At the r2SCAN level, HfZrIrW3 (R3m) (remark: doubtful: the cell and its end members may not have kept one structure) shows a mixing energy relative to HfZrW4 and HfZrIr4 in the F-43m structure of -11.30 meV atom⁻¹.